Computed values

When the Ga(Zn) defect (site 4 of 4) in rhombohedral SSe₅Zn₆ (R3) (substituted fraction x = 1/24) is calculated with r2SCAN+D4 (remark: doubtful: the moment doesn't fit the electron count, so bands are partly filled on this k-mesh), the calculated max. energy gap near E_F is 1.721 eV and the calculated energy gap between occupied and unoccupied states is 0.000 eV.
We ran evGW0@r2SCAN on monoclinic Cl₂Cs₂F₄Ti (C2/m) and found that its calculated max. energy gap near E_F is 8.206 eV and its calculated energy gap between occupied and unoccupied states is 8.206 eV.
When a neutral H vacancy in LiAcSbH (P3m1) (32-atom cell) is calculated with r2SCAN, the calculated max. energy gap near E_F is 0.810 eV and the calculated energy gap between occupied and unoccupied states is 0.248 eV.
We ran HSE06 on orthorhombic BaF₅ISn₂ (Pmma) and found that its calculated max. energy gap near E_F is 3.197 eV and its calculated energy gap between occupied and unoccupied states is 3.197 eV.
We ran HSE06 on the Se(Cl) defect in trigonal Cl₆CsMgTl (P312) (substituted fraction x = 1/18) and found that its calculated max. energy gap near E_F is 2.798 eV, its calculated energy gap between occupied and unoccupied states is 1.892 eV, its net spin magnetisation per cell is 1 Bohr magnetons and its maximum site-projected spin moment is 0.683 Bohr magnetons.
We ran r2SCAN+D3(BJ)-ATM on cubic Br₆Fr₂Pd (Fm3̄m) and found that its calculated max. energy gap near E_F is 0.910 eV and its calculated energy gap between occupied and unoccupied states is 0.910 eV.
We ran r2SCAN+rVV10 on rhombohedral Mo₃S₄ (R3̄) and found that its calculated max. energy gap near E_F is 0.443 eV and its calculated energy gap between occupied and unoccupied states is 0.000 eV. As measured, it has a band gap of 0 eV (Mo6PbS8 type, a metal, no gap).
We ran HSE06 on the Bi(Sn) defect in triclinic Cl₃SnTl (P1̄) (substituted fraction x = 1/6) (remark: doubtful) and found that its calculated max. energy gap near E_F is 1.431 eV.
We ran r2SCAN on zinc blende SZn (F4̄3m) and found that its calculated max. energy gap near E_F is 2.701 eV and its calculated energy gap between occupied and unoccupied states is 2.701 eV. Experiment gives it a band gap of 3.8 eV (cubic, single crystal).
When the neutral V(N) defect (next to 2 Al and 2 Ga) in orthorhombic AlGaN₃Sc (Cmc2₁) (24-site supercell) is calculated with PBEsol, the calculated max. energy gap near E_F is 1.540 eV and the calculated energy gap between occupied and unoccupied states is 0.000 eV.
When the neutral V(Te) defect in monoclinic Pb₅SSe₂Te₂ (C2/m) (30-site supercell) is calculated with rev-vdW-DF2 (remark: doubtful: this method may have relaxed the cell to another structure than the given one), the calculated max. energy gap near E_F is 0.377 eV and the calculated energy gap between occupied and unoccupied states is 0.377 eV.
We ran DD-r2SCANH+SOC on the Bi(Sb) defect (8-fold site) in orthorhombic CdRaSb₂Sr (Cmc2₁) (substituted fraction x = 1/12) and found that its calculated max. energy gap near E_F is 0.935 eV and its calculated energy gap between occupied and unoccupied states is 0.935 eV.
We ran GW (G0W0@r2SCAN) on Sn substituting for Ge (site 2 of 2) in Ge2Si5 (I-4m2) (12.5% Sn) and found that its calculated max. energy gap near E_F is 0.821 eV and its calculated energy gap between occupied and unoccupied states is 0.821 eV.
We ran optPBE-vdW on F substituting for O in Ba2TiPbO6 (Fm-3m) (1 in 18) and found that its calculated max. energy gap near E_F is 0.847 eV and its calculated energy gap between occupied and unoccupied states is 0.000 eV.
We ran LDA on trigonal Pb₆S₅Te (P3̄m1) and found that its calculated max. energy gap near E_F is 0.436 eV and its calculated energy gap between occupied and unoccupied states is 0.436 eV.
When the H(O) defect (site 2 of 2) in a sheet of Cl₂MoO₂ (substituted fraction x = 1/8) is calculated with HSE06, the calculated max. energy gap near E_F is 1.657 eV, the calculated energy gap between occupied and unoccupied states is 1.657 eV and the net spin magnetisation per cell is 1 Bohr magnetons.